Simulation summary

DFT-r2SCAN predicts that MgFeCu2 in Cm, No. 8 has a cell volume per atom of 13.7 Å³/atom. DFT-PBEsol predicts that Co3Al2 in I4/mmm, No. 139 has a cell volume per atom of 11.2 Å³/atom. DFT-r2SCAN gives the (20-21) surface plane of TiP-type HfAs a surface energy γ of 1.30 J m⁻². DFT-r2SCAN gives the (110) surface of Cu2Fe3CrO8 in P2221 an IP of 5.33 eV. DFT-r2SCAN gives Th2W2O7 in Fd-3m, No. 227 a shear modulus of elasticity of 74 GPa and a Young's modulus of 198 GPa. r2SCAN+U predicts that MgNiMnO4 in Cmmm, No. 65 has a heat of formation of -2.05 eV per atom. DFT-r2SCAN predicts that bismuth sesquioxide in R32, No. 155 has a heat of formation of -1.09 eV per atom. Experiment gives Bi2O3 (P21/c) a formation enthalpy of -573.9 kJ/mol. DFT-r2SCAN gives Ba2Ru2ZnSb4 in P4mm, No. 99 a theoretical density of 6.98 g cm⁻³, a signed distance to the hull of all other phases (positive above) of 74 meV per atom, a cohesive energy per atom of 3.77 eV per atom and a total density of states (TDOS) at E_F of 0.23 per eV per atom. r2SCAN+rVV10 predicts that ScZr2NbFe8 in R3m, No. 160 has a cell volume per atom of 14.3 Å³/atom. r2SCAN+U predicts that KAgNiF6 in F-43m has a theoretical density of 4.06 g cm⁻³ and a signed distance to the hull of all other phases (positive above) of 57 meV per atom. DFT-r2SCAN predicts that Nb3Mn in Cmmm, No. 65 has a theoretical density of 8.10 g cm⁻³, a signed distance to the hull of all other phases (positive above) of 30 meV per atom, a cohesive energy per atom of 5.62 eV per atom and a total density of states (TDOS) at E_F of 0.86 per eV per atom. DFT-HSE06 gives body-centered tetragonal zinc monoxide a calculated VBM–CBM gap of 2.56 eV. In experiments on ZnO (P63mc), the band gap is 3.2 eV (300 K). PBEsol+DMFT at 600 K with a fixed double counting, paramagnetic predicts that Ni4Pt3 in R-3m (double counting: fixed, bands: pbesol, kelvin: 600) has a band gap of the paramagnetic state from DMFT of 0.0 eV, a DMFT quasiparticle mass enhancement m*/m_b of 2.10, a DMFT Sommerfeld coefficient C_el/T per formula unit of 77.5 mJ/(mol K²), a largest screened local moment along one axis from paramagnetic DMFT of 0.46 μ_B and a largest equal-time local moment ⟨m_z²⟩^(1/2) from dynamical mean-field theory (DMFT) of 1.06 μ_B. r2SCAN+rVV10 predicts that IrO(NO3)2 in P21/m, No. 11 has a net magnetic moment μ of 0.00 μB/atom. r2SCAN+rVV10 predicts that BiCr2I3 in C2/m, No. 12 has a cell volume per atom of 31.5 Å³/atom. r2SCAN+rVV10 predicts that ZrMoO5 in Pnma has a theoretical density of 3.30 g cm⁻³, a signed distance to the hull of all other phases (positive above) of 73 meV per atom and a cohesive energy per atom of 6.50 eV per atom. r2SCAN+rVV10 predicts that NiAlAsSe in P3m1, No. 156 has a cell volume per atom of 17.9 Å³/atom. DFT-r2SCAN predicts that the (01-11) surface plane of alpha-quartz silicon(IV) oxide in P3221, No. 154 has an IP of 8.31 eV. When SiO2 (amorphous) is measured, the ionisation energy is 9.4 eV. PBEsol+DMFT at 600 K with a fixed double counting, paramagnetic gives ScFe4Ga8 in I4/mmm, No. 139 (double counting: fixed, kelvin: 600) a band gap of the paramagnetic state from DMFT of 0.0 eV, a DMFT quasiparticle mass enhancement m*/m_b of 2.80, a DMFT Sommerfeld coefficient C_el/T per formula unit of 157.2 mJ/(mol K²), a long-time local moment from DMFT of 1.10 μ_B and an instantaneous local moment from dynamical mean-field theory of 2 μ_B. DFT-r2SCAN predicts that Ca4Fe5VO14 in Pma2, No. 28 has an energy gain of noncollinear order over the lowest collinear state of 11.8 meV per magnetic atom, an energy gain of noncollinear order at fixed geometry of 12.8 meV per magnetic atom, a stabilisation energy of non-coplanar magnetic order with respect to the lowest-energy planar or collinear order of 0.0 meV per magnetic atom, an energy gain ΔE of the lowest spin order identified, collinear or noncollinear, vs. the candidate's own order of 11.8 meV per magnetic atom, an angle between the closest noncollinear magnetic moments of 140 degrees and a m_net per magnetic atom (spins free to rotate) of 0.44 μ_B. DFT-r2SCAN predicts that Zr3CoZn in P4/mmm, No. 123 (remark: the magnetic order is undecided) has a net magnetic moment μ of 0.00 μB/atom. DFT-r2SCAN gives the (114) surface plane of LaMnSiB3 in I4/mmm, No. 139 an E_vac − E_F of 3.80 eV. DFT-r2SCAN predicts that V3Cr5Ag2 in P4mm, No. 99 (remark: the magnetic order is undecided) has a maximum local moment m_max of 2.44 μ_B, a μ_0M_s of 0.11 T and a magnitude of the spin polarization at the Fermi level of 49 %. DFT-HSE06 predicts that Cr3ReO8 in P-3m1, No. 164 (remark: the magnetic order is undecided) has a net magnetic moment μ of 0.00 μB/atom. DFT-r2SCAN predicts that Sr4Y2(Se2)(P2Se6)Se4 in P-1, No. 2 has a cell volume per atom of 28.4 Å³/atom. rev-vdW-DF2 gives Cs2TiS3 in Cmcm, No. 63 a heat of formation of -1.50 eV per atom. DFT-r2SCAN predicts that CuTaO3 in C2/m has a cell volume per atom of 15.1 Å³/atom. DFT-r2SCAN predicts that the (001) surface of FeNi2Ge3 in Pnma has an E_vac − E_F of 4.58 eV. DFT-r2SCAN predicts that Sr2TiReO6 in I4/m, No. 87 has a heat of formation of -2.90 eV per atom. HSE06+D3 predicts that FeSc2TaS6 in P-31m has a heat of formation of -1.57 eV per atom. r2SCAN+rVV10 gives NbAsO3 in P-1, No. 2 a theoretical density of 5.03 g cm⁻³, a signed distance to the hull of all other phases (positive above) of 40 meV per atom and a total density of states (TDOS) at E_F of 0.00 per eV per atom. BEEF-vdW gives Cr6CoGa3 in P4/mmm, No. 123 a cell volume per atom of 12.9 Å³/atom.